Sn2P2SeS5 in Pc by r2SCAN meta-GGA => formation energy -0.4 eV per atom